Simulation summary

compound, case, functional, remark, result
a-InGaZnO₄, "Zn atom (bonded to 4 O; 3.19 Å from the defect) at an O vacancy (charge +2; the missing O was bonded to 1 In, 1 Ga and 1 Zn; nearest metals Zn at 2.3 Å, In at 2.6 Å, Ga at 2.7 Å, Zn at 3.2 Å and In at 3.4 Å)", LAK on r2SCAN geometries, "such values missed their lab check; a learned potential made the glass; the sign means little, as η is near 1", ⁶⁷Zn quadrupole coupling C_Q (eQV_zz/h) 23.8 MHz
dissociation of adsorbed CH₂CHCCH into adsorbed CHCHCCH and H on Ni/Si-terminated NiSi(010) (b < a < c setting), -, rev-vdW-DF2, -, C-H separation at the saddle point for the dissociating bond 1.64 Å; TS imaginary mode frequency with a frozen slab (absolute value) 681 cm-1; transition-state net Bader charge of the adsorbate -2.08 e; zero-point energy correction to the forward activation energy -0.18 eV